Task: estimate the DFT-HSE06 result for a tellurium atom occupying an arsenic lattice site neighboring a gallium vacancy in cubic GaAs (charge 0, spin 1, about C3v symmetry, nucleus: Te with 3 Ga at 2.64 Å, part of the defect, 3.68 Å from the atom with the most spin) (remark: the ground state is unsure; probably depends on the cell's size; rough, as it's sensitive to the k-mesh; the isotropic part lacks core polarization; in a test radical the isotropic part was over 25% off the all-electron value).
Answer: isotropic hyperfine constant a_iso of tellurium-125 42.3 MHz and anisotropic ¹²⁵Te hyperfine constant b (A∥ = a + 2b) 2.99 MHz